Calculated properties

| crystal | symmetry | system | theory | remark | result | measured |
|---|---|---|---|---|---|---|
| Ruddlesden-Popper Mn2Sr3O7 | - | neutral manganese vacancy, 48-site supercell | r2SCAN meta-GGA | not the ground state | average outward breathing displacement of the defect's nearest neighbours 0.203 Å; greatest distance moved by any host atom 0.290 Å | - |
| CaLa3Se4 | Pm-3m | neutral Xe interstitial, 32-atom cell, from the pure elements | r2SCAN+D3(BJ)-ATM | doubtful: it includes the strain energy of another functional's geometry | E_f 6.32 eV | - |
| cubic SrTiO3 | Pm-3m | - | GW (G0W0 from PBE) | - | calculated E_g 3.39 eV | band gap 3.2 eV (bulk) |
| Sn3Ca4GeN8 | #166 | neutral calcium vacancy (site 1 of 2), 32-site supercell | B3LYP | - | calculated electronic gap between occupied and empty levels 0.000 eV; total spin moment m_s of the cell 2 Bohr magnetons; largest local magnetic moment (spin contribution) 0.176 Bohr magnetons | - |
| HgZn7Se8 | Pm | Sb substituting for Se (site 3 of 8), 1 in 16 | r2SCAN meta-GGA | - | lattice parameter a 6.993 Å; unit-cell edge length b 4.062 Å; unit-cell edge length c 13.61 Å; doped-site bond distance d_avg, averaged over the 4 nearest neighbours 2.591 Å; relative change in volume per atom 1.255 % | - |
| Mg-Au-Ag compound Mg2Au2Ag | #127 | neutral antisite gold on the magnesium sublattice, 30-site supercell | vdW-DF2 | - | mean density of states in a window of roughly ±0.4 eV centred on E_F 0.322 states/eV per atom | - |
| aluminum oxide Al2O3 | #14 | (010) surface plane, 18.0-Å-thick slab | r2SCAN meta-GGA | - | surface energy 1.33 J/m2 | Al2O3 (phase not stated): mean surface energy 0.9 J/m² |
| Mn-Fe-Pt-Pd compound MnFe3PtPd | #25 | - | PET-OMat-S (machine-learned potential) | - | V/N 12.7 Å3/atom | - |
| 4H-Ag | - | substitutional hafnium (site 1 of 2), sublattice concentration 1/36 | DFT (PBEsol) | - | mean density of states in a window of roughly ±0.4 eV centred on E_F 0.316 states/eV per atom | - |
| Ti7C2N5 | R-3m | O substituting for N (site 2 of 3), 6.67% O | MS-B86bl | - | mean density of states in a window of roughly ±0.4 eV centred on E_F 0.333 states/eV per atom | - |
| Co-Ga-Al-In compound Co3GaAl2In | #12 | - | OFR2 | - | mean density of states in a window of roughly ±0.4 eV centred on E_F 0.487 states/eV per atom; degree of spin polarisation around E_F 12.97 %; largest local magnetic moment (spin contribution) 0.379 Bohr magnetons | - |
| TaNiSi | P-62m | (10-10) surface, 5.3 Å film | r2SCAN meta-GGA | - | WF 3.98 eV | - |
| Rb-K-Na-Bi compound Rb3KNa2Bi2 | #156 | tin at the bismuth position (site 1 of 2), sublattice concentration 1/8 | r2SCAN meta-GGA | - | substitutional energy 1.59 eV | - |
| In5Ge | Cmmm | (100) surface, 10.6 Å film | HSE06 hybrid DFT | - | WF 3.84 eV | - |
| scandium gallium nitride Sc3GaN4 | #12 | neutral nitrogen vacancy (next to 1 Ga and 5 Sc), 32-site supercell | HSE06 hybrid DFT | - | calculated largest E_g near the Fermi energy 1.157 eV; calculated electronic gap between occupied and empty levels 0.000 eV | - |
| aluminum tungsten oxide Al2WO6 | #136 | - | DFT (PBEsol) | - | calculated largest E_g near the Fermi energy 1.540 eV; calculated electronic gap between occupied and empty levels 1.540 eV | - |
| rubidium lithium selenide RbLiSe | #129 | (100) surface plane, 6.8-Å-thick slab | HSE06 hybrid DFT | - | calculated E_g (direct) 2.802 eV | - |
| Y-Pd-Bi compound Y6PdBi2 | #189 | (10-10) surface plane, 14.5-Å-thick slab | PET-MAD-S 1.6 (machine-learned potential) | - | surface energy 0.91 J/m2 | - |
| InAl7P2As6 | Pm | Cd substituting for Al (site 6 of 7), 1 in 14 | r2SCAN meta-GGA | doubtful: the moment doesn't fit the electron count, so bands are partly filled on this k-mesh | total spin moment m_s of the cell 0.774 Bohr magnetons; largest local magnetic moment (spin contribution) 0.130 Bohr magnetons | - |
| indium gallium aluminum phosphide In2Ga3AlP6 | #6 | zinc at the gallium position (site 2 of 3), sublattice concentration 1/6 | HSE06 hybrid DFT | - | calculated largest E_g near the Fermi energy 1.941 eV; calculated electronic gap between occupied and empty levels 0.000 eV | - |
| La2RhAl4Ge2 | C2/m | neutral La-on-Al antisite, 36-atom cell | r2SCAN meta-GGA | - | mean density of states in a window of roughly ±0.4 eV centred on E_F 0.395 states/eV per atom | - |
| yttrium scandium nitride YSc2N3 | #129 | (100) surface plane, 6.5-Å-thick slab | MS-PBEl | - | calculated E_g 1.23 eV | - |
| Mn-Fe-Co compound MnFe2Co | #187 | (11-20) surface plane, 6.1-Å-thick slab | DFT (PBEsol) | doubtful | WF 4.27 eV | - |
| Ta5Al3 | Cmmm | Si substituting for Al (next to 4 Al and 8 Ta), 1 in 12 | DFT (PBEsol) | - | mean density of states in a window of roughly ±0.4 eV centred on E_F 0.581 states/eV per atom | - |